Q: What does HSE06 give for tetragonal Ca2AgSn in P4/mmm, tetragonal (remark: doubtful)?
A: The mean Fermi velocity ⟨vF⟩ is 7.333 10⁵ m/s.

Task: estimate the r²SCAN result for tetragonal HgSn4SeTe4 in I4mm, tetragonal (with the lattice vectors of PbSn4SeTe4) (remark: doubtful: the cells may differ in a second way, such as a distortion that only some of them made, so their differences needn't come from the stated change; without LO-TO splitting).
Answer: highest-frequency Γ mode without LO–TO splitting 145 1/cm

Q: What does SevenNet-l3i5 (machine-learned potential) give for KZn2BO3Cl2 in R32 (+1.5% biaxial strain in the (0001) plane, other dimensions held)?
A: The lowest optical-branch frequency at the BZ center (negative for an imaginary mode) is 42.29 1/cm.

Task: estimate the RPA@r²SCAN result for monoclinic CuBO2 in C2/c, monoclinic.
Answer: formation enthalpy -1.72 eV per atom

Task: estimate the AM05 result for MgPt2Ni in Cmmm (+6.75% shear strain between [010] and [100]).
Answer: magnetization M 0.00 μB/atom

Task: estimate the r²SCAN+rVV10 result for rhombohedral GeSc2STe3 in R3m, rhombohedral.
Answer: DOS near EF (about ±0.2 eV) 0.244 states/eV per atom

Q: What does PBEsol give for TiNbCN in P-3m1 (on the lattice of TiMoCN)?
A: The bulk resistivity at room temperature is 39.6 micro-ohm cm.

Q: What does HSE06 give for cubic Pb7SnS8 in Fm-3m, cubic?
A: The calculated minimum direct energy gap is 0.395 eV and the hole effective mass mh* harmonically averaged over directions is 0.098 m_0.